compound, system, theory, remark, result
"stepped Si(001)-(2×1) with nonrebonded SB steps, H-terminated except at the reaction site", "reaction CH3* + H* → CH4(g) (recombinative desorption) at two neighbouring atoms of a step's edge (Ge-CH3 and Ge-H), slab model with a 4.73 nm² lateral cell", transition-state theory on HSE06-D3(BJ)//r²SCAN+rVV10 with a CCSD(T) cluster correction, "r2SCAN+rVV10 missed its lab check on barriers; a spin crossing wasn't calculated; a state with two lone dangling bonds may have a lower, spin-polarized form", "log k (base 10, s⁻¹), 400 °C -7.6; log k (base 10, s⁻¹), 600 °C -2.9; log k (base 10, s⁻¹), 800 °C 0.1; log k (base 10, s⁻¹), 1000 °C 2.1"
α-cristobalite SiO2(101) surface with a single-silanol density of 4.9 nm⁻², "reaction Zn-O-H* + HfCl4 → Zn-O-HfCl3* + HCl (next cycle's ligand exchange; following O-H* + ZnMe2 → O-ZnMe* + CH4 and then O-ZnMe* + H2O → O-Zn(OH)* + CH4; the grafted Zn is bonded to one O and one OH of the surface), slab model with a 1.63 nm² lateral cell", transition-state theory on RPBE//r²SCAN+rVV10, r2SCAN+rVV10 missed its lab check on barriers; the products lie above the transition state, "log10 k (s⁻¹) for barrier crossing from the adsorbed state, 100 °C -1.6; log10 k (s⁻¹) for barrier crossing from the adsorbed state, 200 °C 1.6; log10 k (s⁻¹) for barrier crossing from the adsorbed state, 300 °C 3.7; log10 k (s⁻¹) for barrier crossing from the adsorbed state, 400 °C 5.1"
clean Si(001)-(2×1), "reaction Si2Cl6(g) → Si2Cl5* + Cl* (dissociative adsorption; the two halves go to the two atoms of one dimer) at whichever two nearby dimer atoms give the lowest path (bare Si and bare Si), slab model with a 2.36 nm² lateral cell", transition-state theory on HSE06-D3(BJ)//r²SCAN+rVV10, r2SCAN+rVV10 missed its lab check on barriers; a lower path may exist, "log10 k (s⁻¹) for barrier crossing from the adsorbed state, 800 °C 9.8; log10 k (s⁻¹) for barrier crossing from the adsorbed state, 1000 °C 10.2"